Computed values

With WC, we obtain for the (10-11) facet of Rh4Ni [R-3m] (9.2 Å thick) a theoretical bandgap energy of 0.0 eV.
Calculations on AgCd [Pm-3m] with DFT-r2SCAN yield a theoretical bandgap energy of 0.0 eV. Measurements on AgCd (Pm-3m) find a band gap of 0 eV (metallic, no gap).
Calculations on a two-dimensional crystal of SnAt2 [P6_3mc] (2L) with DFT-HSE06 yield a theoretical bandgap energy of 1.9 eV.
Calculations on a two-dimensional crystal of Cu2STe [P4mm] (4L) with r2SCAN+D3(BJ) yield a theoretical bandgap energy of 0.0 eV.
Calculations on In4GaP4Sb [Imm2] with DFT-r2SCAN yield a theoretical bandgap energy of 0.4 eV.
With MS1, we obtain for InAl4GaTe3Se3 [Cm] a theoretical bandgap energy of 1.7 eV.
Calculations on wurtzite AlAs [P63mc] with DFT-HSE06 yield a theoretical bandgap energy of 2.4 eV. In the lab, AlAs (F-43m) shows a band gap of 2.16 eV (298 K).
Calculations on Ga5AlP4As2 [Cm] with HISS+SOC yield a theoretical bandgap energy of 2.3 eV.
With HSE12, we obtain for the (11-20) facet of CsCaSbCl6 [P312] (14.0 Å thick) a theoretical bandgap energy of 4.6 eV.
Calculations on YAuBi2 [P4/nmm] with optB86b-vdW yield a theoretical bandgap energy of 0.0 eV.
With HSE03, we obtain for ScZr4In5 [P4/mmm] a theoretical bandgap energy of 0.0 eV.
With DFT-PBEsol, we obtain for SrTeH2F4 [P-1] a theoretical bandgap energy of 1.8 eV.
With DFT-HSE06, we obtain for the (010) surface of InGa3PSb3 [P1] (6.4 Å film) a theoretical bandgap energy of 0.6 eV.
With HISS, we obtain for Hf3PAs [Cmcm] a theoretical bandgap energy of 0.0 eV.
Calculations on the (001) surface of CrRh2 [Cmcm] (10.5 Å film) with DFT-PBEsol yield a theoretical bandgap energy of 0.0 eV.
With DFT-PBEsol, we obtain for the (110) facet of NbPd3Zn2 [P4/mmm] (6.0 Å thick) a theoretical bandgap energy of 0.0 eV.
With DFT-HSE06, we obtain for the (11-20) facet of BaSrSbI [R3m] (7.3 Å thick) a theoretical bandgap energy of 1.2 eV.
With r2SCAN+rVV10, we obtain for the (001) facet of Zr4Al [I4/m] (8.5 Å thick) a theoretical bandgap energy of 0.0 eV.
With rMS-RPBEl, we obtain for a (11-20) surface slab of SrGeF (approximately 8 Å thick, indexed in the ordered unit cell, with Pb on the outermost Ge sites) a theoretical bandgap energy of 0.4 eV.
With r2SCAN+rVV10, we obtain for Cd2SnGeAs4 [I-4] a theoretical bandgap energy of 0.0 eV.
With DFT-HSE06, we obtain for the (110) facet of HfNi2Te3 [C2/m] (11.2 Å thick) a theoretical bandgap energy of 0.0 eV.
Calculations on the (101) facet of Mg5Zr4 [I4/mmm] (7.6 Å thick) with DFT-HSE06 yield a theoretical bandgap energy of 0.0 eV.
With DFT-HSE06, we obtain for the (100) facet of YSc2N3 [Pmmn] (4.9 Å thick) a theoretical bandgap energy of 0.2 eV.
With DFT-HSE06, we obtain for LaRhP [P63/mmc] a theoretical bandgap energy of 0.0 eV. As measured, LaRhP (phase not stated) has a band gap of 0 eV (a metal, no gap).
Calculations on the (110) facet of MnP-type PdSn (8.3 Å thick) with DFT-HSE06 yield a theoretical bandgap energy of 0.0 eV. Experimentally, bulk PdSn (B31, Pnma) has a band gap of 0 eV (a metal, no gap).
With DFT-HSE06, we obtain for Zn5CdSnO8 [Immm] a theoretical bandgap energy of 2.1 eV.
With DFT-r2SCAN, we obtain for the (100) facet of Zr3Al2 [P4_2/mnm] (3.8 Å thick) a theoretical bandgap energy of 0.0 eV. Experimentally, bulk Zr3Al2 (P42/mnm) has a band gap of 0 eV (metallic, no gap).
With DFT-HSE06, we obtain for the (100) facet of WMoCr [P4/nmm] (7.6 Å thick) a theoretical bandgap energy of 0.0 eV.
With DFT-r2SCAN, we obtain for Y4Ir2Pd [R-3m] a theoretical bandgap energy of 0.0 eV.
Calculations on the (11-20) facet of Mg4Pt2InAl [P-6m2] (6.7 Å thick) with DFT-HSE06 yield a theoretical bandgap energy of 0.0 eV.
Calculations on Mg2Cd2S2TeSe [Pm] with DD-RSH-CAM yield a theoretical bandgap energy of 2.5 eV.
Calculations on TiCoNi6 [P4/mmm] with DFT-HSE06 yield a theoretical bandgap energy of 0.0 eV.